Simulation summary

Compound	Case	Theory	Remark	Result
amorphous InGaZnO4	Ga atom (bonded to 4 O; 3.91 Å from the defect) at interstitial H (charge +1; as a hydroxyl; nearest metals Ga at 2.5 Å, Ga at 2.5 Å, In at 2.8 Å, In at 2.8 Å and Ga at 3.2 Å)	LAK on r2SCAN geometries	such values missed their lab check; a learned potential made the glass; includes a lasting rearrangement of the glass	C_Q(⁷¹Ga) 13.3 MHz
amorphous Ga-Zn-O with Ga:Zn = 5:1	Ga atom (neighbours O at 1.81, 1.85 and 1.85 Å; H at 1.62 Å; nearest metal Ga at 3.09 Å; 1.62 Å from the defect) at an O vacancy holding two H (charge 0; as two H on metals; the missing O was bonded to 3 Ga; nearest metals Ga at 1.8 Å, Ga at 2.1 Å, Ga at 2.2 Å, Ga at 3.1 Å and Zn at 3.4 Å)	DFT (r2SCAN)	such values missed their lab check; a learned potential made the glass	C_Q(⁷¹Ga) -9.8 MHz; electric field gradient asymmetry parameter 0.75
amorphous-phase Ga<sub>2</sub>O<sub>3</sub>	Ga atom (bonded to 5 O; to 4 O without the defect; 2.85 Å from the defect) at interstitial H (charge -1; as a hydroxyl; nearest metals Ga at 2.4 Å, Ga at 2.5 Å, Ga at 2.6 Å, Ga at 2.6 Å and Ga at 2.9 Å)	HSE06 on r2SCAN geometries	such values missed their lab check; a learned potential made the glass; metals trap two of the electrons; includes a lasting rearrangement of the glass; the sign means little, as η is near 1	C_Q(⁷¹Ga) 8.0 MHz
a-InGaZnO (In:Ga:Zn = 1:2:1)	Ga atom (with a share of the trapped electrons; neighbours O at 1.87, 1.90 and 1.98 Å; nearest metal In at 2.66 Å; 1.6 Å from the defect) at an O vacancy (charge 0; the missing O was bonded to 1 In and 2 Ga; nearest metals Ga at 1.6 Å, In at 1.9 Å, Ga at 2.4 Å, Zn at 2.8 Å and In at 3.6 Å)	DFT (r2SCAN)	such values missed their lab check; a learned potential made the glass	C_Q(⁷¹Ga) 21.7 MHz; electric field gradient asymmetry parameter 0.72
amorphous In-Ga oxide (In:Ga = 1:2)	Ga atom (bonded to 4 O at 1.81 to 1.90 Å) (the higher in coupling of 2 such), defect-free, quenched sample 6	HSE06 on r2SCAN geometries	such values missed their lab check; a learned potential made the glass	C_Q(⁷¹Ga) -15.5 MHz
amorphous In-Ga-O with In:Ga = 1:5	Ga atom (bonded to 4 O; to 5 O without the defect; 2.40 Å from the defect) at an O vacancy (charge 0; the missing O was bonded to 4 Ga; nearest metals Ga at 1.9 Å, Ga at 1.9 Å, Ga at 2.4 Å, Ga at 2.8 Å and Ga at 3.1 Å)	DFT (r2SCAN)	such values missed their lab check; a learned potential made the glass; includes a lasting rearrangement of the glass	C_Q(⁷¹Ga) -14.9 MHz; electric field gradient asymmetry parameter 0.82
a-InGaZnO (In:Ga:Zn = 2:3:1)	Ga atom (bonded to 5 O; 2.35 Å from the defect) at interstitial H (charge -1; as a hydroxyl; nearest metals Ga at 2.3 Å, In at 2.7 Å, In at 2.8 Å, In at 3.1 Å and Ga at 3.2 Å)	LAK on r2SCAN geometries	such values missed their lab check; a learned potential made the glass; it may ionize in a larger cell; metals trap two of the electrons, and in HSE06 such forms are almost never as stable as charge +1	C_Q(⁷¹Ga) 13.3 MHz
amorphous In-Ga-Zn oxide (In:Ga:Zn = 1:4:1)	Ga atom (bonded to 5 O at 1.87 to 1.99 Å), defect-free, quenched sample 6	DFT (r2SCAN)	such values missed their lab check; a learned potential made the glass	C_Q(⁷¹Ga) -7.5 MHz; electric field gradient asymmetry parameter 0.60
amorphous Ga-Zn-O with Ga:Zn = 1:1	Ga atom (bonded to 4 O; 3.46 Å from the defect) at an O vacancy with one H 2.4 Å away (charge -1; as H on metal; the missing O was bonded to 1 Ga and 2 Zn; the metals nearest to the vacant site are Ga at 1.4 Å, Zn at 1.6 Å, Zn at 1.7 Å, Ga at 3.3 Å and Ga at 3.4 Å)	HSE06 on r2SCAN geometries	such values missed their lab check; a learned potential made the glass; metals trap two of the electrons	C_Q(⁷¹Ga) 21.2 MHz
amorphous Ga-Zn oxide (Ga:Zn = 2:1)	Ga atom (bonded to 4 O at 1.84 to 1.87 Å), defect-free, quenched sample 5	HSE06 on r2SCAN geometries	such values missed their lab check; a learned potential made the glass	C_Q(⁷¹Ga) 11.1 MHz
amorphous In-Ga-O with In:Ga = 2:1	Ga atom (bonded to 4 O at 1.82 to 1.94 Å) (the lower in coupling of 2 such), quenched, defect-free, sample ID 5	HSE06 on r2SCAN geometries	such values missed their lab check; a learned potential made the glass	C_Q(⁷¹Ga) 14.6 MHz
amorphous In-Ga-Zn oxide (In:Ga:Zn = 1:3:6)	Ga atom (bonded to 4 O; to 5 O without the defect; 2.27 Å from the defect) at an O vacancy (charge +2; the missing O was bonded to 1 Ga and 3 Zn; nearest metals Zn at 2.2 Å, Ga at 2.3 Å, Zn at 2.5 Å, Zn at 2.6 Å and Ga at 3.1 Å)	DFT (r2SCAN)	such values missed their lab check; a learned potential made the glass; includes a lasting rearrangement of the glass	C_Q(⁷¹Ga) 17.0 MHz; electric field gradient asymmetry parameter 0.60